DFT results

ordered Hf₀.₅Zr₀.₅O₂ [No. 4], zinc atom occupying a hafnium lattice site, chemically ordered alloy by DD-RSH-CAM => most positive stable charge 2 e, minimum stable charge q_min -2 e
zinc blende CdTe [No. 216], boron atom occupying a cadmium lattice site by DD-RSH-CAM (remark: this method missed its lab check) => most positive stable charge 1 e, minimum stable charge q_min 0.00 e
HfSiO4 [I41/amd], Ta on Si's site by r2SCAN with HSE06 band edges (remark: a further charge may be stable; this method missed its lab check) => most positive stable charge 1 e
ordered AlSb₀.₅As₀.₅ [No. 115], lithium interstitial, chemically ordered alloy by DD-RSH-CAM (remark: a lower state may be missing; this method missed its lab check) => most positive stable charge 1 e, minimum stable charge q_min 0.00 e
PbZrO₃ [No. 55], ruthenium atom occupying a zirconium lattice site by hybrid DFT (HSE06) (remark: a charge may not be stable; a further charge may be stable) => most positive stable charge 3 e
ordered Ga₀.₇₅Al₀.₂₅P [No. 215], magnesium interstitial, chemically ordered alloy by r2SCAN with HSE06 band edges (remark: a further charge may be stable; a lower state may be missing) => most positive stable charge 2 e, minimum stable charge q_min 0.00 e
ordered In₀.₂₅Al₀.₇₅As [No. 215], cobalt atom occupying an indium lattice site, chemically ordered alloy by hybrid DFT (HSE06) (remark: this method missed its lab check) => most positive stable charge 0.00 e, minimum stable charge q_min -1 e
rhombohedral perovskite LaAlO₃, lead atom occupying an aluminum lattice site by hybrid DFT (HSE06) (remark: this method missed its lab check) => most positive stable charge 1 e, minimum stable charge q_min -1 e